First-principles data

Ag2Co4TaTi in P-4m2 / MACE-MPA-0 (machine-learned potential) / isotropic shear modulus μ (Hill approximation): 54.38 GPa / Hill-averaged Young's modulus: 147.6 GPa / C11: 211.5 GPa / C12: 185.3 GPa / C13: 130.0 GPa / C33: 241.7 GPa
Au4Pt4Zr in I4/mmm / EAM (force field) / isotropic shear modulus μ (Hill approximation): 19.90 GPa / Hill-averaged Young's modulus: 57.49 GPa / C11: 213.4 GPa / C12: 140.7 GPa / C13: 165.2 GPa / C33: 182.8 GPa
ZnTe in F-43m / MACE-MPA-0 (machine-learned potential) / isotropic shear modulus μ (Hill approximation): 20.50 GPa / Hill-averaged Young's modulus: 53.57 GPa / C11: 62.66 GPa / C12: 37.95 GPa / C44: 28.78 GPa / Poisson's ratio (Voigt–Reuss–Hill average): 0.307 [observed: shear modulus 23 GPa (polycrystal, 298 K), Young's modulus 61.1 GPa, C11 71.3 GPa (cubic), C12 40.7 GPa (cubic), C44 30.8 GPa (cubic), Poisson's ratio 0.3]
ZnBe2S2Se in C222 / PBEsol / isotropic shear modulus μ (Hill approximation): 55.29 GPa / Hill-averaged Young's modulus: 138.4 GPa / Poisson's ratio (Voigt–Reuss–Hill average): 0.251 / longitudinal acoustic velocity (polycrystalline average): 6.376 km s⁻¹ / polycrystalline transverse sound velocity: 3.675 km s⁻¹